DFT results

Calculations on the MgNiO3 (010) surface (#62) (terminated by MgO over O, from the bulk band edges) with r²SCAN+U yield an electron affinity χ of 5.44 eV.
With r²SCAN+U, we obtain for the Cs2CrH4F10 (001) surface (#14) (terminated by a half-occupied layer of F over H, a half-occupied layer of F and Cs, from the bulk band edges) an electron affinity χ of 6.85 eV.